Simulation summary

[rev-vdW-DF2] SiH3Cl on Ni/Si-terminated NiSi(111) with preadsorbed Cp (1.9 nm⁻²), supercell area of 1.54 nm² (remark: an adsorbed state may be short-lived): shortest bond from adsorbate Si to surface Ni = 2.35 Å, shortest bond from adsorbate Si to surface Si = 2.67 Å, shortest bond from adsorbate H to surface Ni = 1.52 Å, longest Si-H bond length within the adsorbate = 1.84 Å